Pb2SnSe4 in Ama2 (on the lattice of Pb2SnS4) was studied in DFT-PBE, where its mean distance to the nearest neighbour equals 2.678 Å and its mean distance from the Se site to its first shell of neighbours equals 2.557 Å.
A nanosheet of As (-2% biaxial strain in its plane) was studied in DFT (LDA), where its mean distance to the nearest neighbour equals 2.449 Å, its height between the outermost atoms equals 2.413 Å, its shortest distance from As to its first shell of neighbours equals 2.449 Å and its longest distance from As to its first shell of neighbours equals 2.470 Å.